| Crystal | Space group | Case | Functional | Result | expt. |
|---|---|---|---|---|---|
| CuRhSe₄ (copper rhodium selenide) | P2₁/c, monoclinic | - | r2SCAN | crystallographic density D_x 7.09 g/cc; ΔE vs. competing phases 0 meV atom⁻¹; atomisation energy per atom 3.58 eV/atom; N(E_F) 0.31 per eV per atom | - |
| La1 O6 Ta1 Te1 | C2/m, monoclinic | spin-unpolarized | PBE | crystallographic density D_x 7.17 g/cc; atomisation energy per atom 6.18 eV/atom | - |
| γ-Ag₂WO₄ | - | - | r²SCAN+rVV10 | crystallographic density D_x 7.69 g/cc; ΔE vs. competing phases 31 meV atom⁻¹; atomisation energy per atom 5.13 eV/atom | Ag2WO4 (high-temperature, Pnn2): density 7.88 g/cm³ |
| intermetallic ScMgCo₃Ni | R3m, rhombohedral | - | r2SCAN | crystallographic density D_x 6.31 g/cc; atomisation energy per atom 4.30 eV/atom; N(E_F) 0.775 per eV per atom | - |
| Cr2AsO6 | P42/mnm | - | r2SCAN | crystallographic density D_x 5.38 g/cc; atomisation energy per atom 4.92 eV/atom; N(E_F) 0.23 per eV per atom | - |
| NaLaO2 | I41/amd | - | r²SCAN+rVV10 | crystallographic density D_x 4.96 g/cc; ΔE vs. competing phases -63 meV atom⁻¹; atomisation energy per atom 5.69 eV/atom | - |
| LuTiF6 | Fm-3m | - | r2SCAN | crystallographic density D_x 4.05 g/cc; ΔE vs. competing phases 48 meV atom⁻¹; atomisation energy per atom 5.76 eV/atom | - |
| NbReSi (niobium rhenium silicide) | P-62m, hexagonal | - | PBE | crystallographic density D_x 11.30 g/cc; ΔE vs. competing phases 9 meV atom⁻¹; atomisation energy per atom 6.97 eV/atom; N(E_F) 0.77 per eV per atom | - |
| O8 Rb1 S2 Sc1 | P-3m1, trigonal | - | r2SCAN | crystallographic density D_x 2.80 g/cc; ΔE vs. competing phases 10 meV atom⁻¹; atomisation energy per atom 4.99 eV/atom | - |
| ordered Cs₀.₅Rb₀.₅Cl | R-3m, rhombohedral | - | r2SCAN | crystallographic density D_x 3.04 g/cc; ΔE vs. competing phases 6 meV atom⁻¹; atomisation energy per atom 3.24 eV/atom | - |
| ZrTaN (zirconium tantalum nitride) | P4/nmm, tetragonal | - | r2SCAN | crystallographic density D_x 10.95 g/cc; atomisation energy per atom 7.42 eV/atom; N(E_F) 0.46 per eV per atom | - |
| NaAuO2 | C2/m | - | r2SCAN | crystallographic density D_x 7.84 g/cc; ΔE vs. competing phases 9 meV atom⁻¹; atomisation energy per atom 3.44 eV/atom | - |
| Ba₂SrMoO₆ (barium strontium molybdenum oxide) | R3, rhombohedral | - | r2SCAN | crystallographic density D_x 5.50 g/cc; ΔE vs. competing phases 99 meV atom⁻¹; atomisation energy per atom 5.62 eV/atom | - |
| Gd₂CuSi (gadolinium copper silicide) | Fm-3m, cubic | - | PBE | crystallographic density D_x 7.70 g/cc; ΔE vs. competing phases 96 meV atom⁻¹; atomisation energy per atom 4.30 eV/atom; N(E_F) 0.65 per eV per atom | - |
| Zr₂NbBr₆ (zirconium niobium bromide) | P-1, triclinic | spin-unpolarized | r²SCAN+rVV10 | crystallographic density D_x 5.23 g/cc; atomisation energy per atom 4.39 eV/atom | - |
| Cr2 O6 Po1 | C2/c, monoclinic | - | r²SCAN+rVV10 | crystallographic density D_x 6.72 g/cc; ΔE vs. competing phases 78 meV atom⁻¹; atomisation energy per atom 4.81 eV/atom | - |
| FeCrO4 | I41md | - | PBE+U | crystallographic density D_x 4.75 g/cc; N(E_F) 0.03 per eV per atom | - |
| intermetallic Lu₃Ni₂PdIn₃ | P-62m, hexagonal | - | r2SCAN | crystallographic density D_x 10.27 g/cc; atomisation energy per atom 4.35 eV/atom; N(E_F) 0.68 per eV per atom | - |
| TlTaS3 | Cmc21 | - | r2SCAN | crystallographic density D_x 5.79 g/cc; ΔE vs. competing phases 40 meV atom⁻¹; atomisation energy per atom 4.68 eV/atom | - |
| Ba₂Ge (barium germanide) | Pnma, orthorhombic | - | PBE | crystallographic density D_x 4.88 g/cc; ΔE vs. competing phases -44 meV atom⁻¹; atomisation energy per atom 3.01 eV/atom; N(E_F) 0.02 per eV per atom | - |
| AlAcO₃ (aluminum actinium oxide) | Pm-3m, cubic | - | PBE | crystallographic density D_x 8.54 g/cc; ΔE vs. competing phases 26 meV atom⁻¹; atomisation energy per atom 6.54 eV/atom | - |
| Sr₂CaNpN₄ (strontium calcium neptunium nitride) | Fmm2, orthorhombic | - | r2SCAN | crystallographic density D_x 6.44 g/cc; atomisation energy per atom 4.88 eV/atom | - |
| Cs2RhF5 | P4/mmm | - | r²SCAN+rVV10 | crystallographic density D_x 4.56 g/cc; ΔE vs. competing phases 34 meV atom⁻¹; atomisation energy per atom 3.99 eV/atom | - |
| W₂Ir₂PtB₅ (tungsten iridium platinum boride) | Imm2, orthorhombic | - | r2SCAN | crystallographic density D_x 15.44 g/cc; ΔE vs. competing phases 11 meV atom⁻¹; atomisation energy per atom 7.03 eV/atom; N(E_F) 0.33 per eV per atom | - |